{"formula": "Ti3B4", "sg": "Immm", "xc": "DFT-r2SCAN", "direction-averaged coefficient of linear thermal expansion (CLTE) at room temperature [×10⁻⁶ K⁻¹]": 5.6, "linear thermal expansivity α averaged over the range 300–1000 K [×10⁻⁶ K⁻¹]": 7.4, "coefficient of thermal expansion at room temperature in the full quasiharmonic approximation [×10⁻⁶ K⁻¹]": 5.7, "electronic contribution to the thermal expansion coefficient [×10⁻⁶ K⁻¹]": 0.1, "Grüneisen parameter γ at room temperature": 1.32, "thermal pressure coefficient at room temperature [MPa/K]": 3.7}
{"formula": "Nb2FeNiSn2", "sg": "I-42d", "xc": "DFT-r2SCAN", "remark": "signs depend on the cell's orientation", "d14 coefficient for second-harmonic generation [pm/V]": -197}